| Crystal | Method | Remark | Ideal work of separation (W_sep) [J m⁻²] |
|---|---|---|---|
| B6O(0001) covered by ScNi2(111) | r2SCAN+rVV10 | this method failed a lab check: work of separation | 3.92 |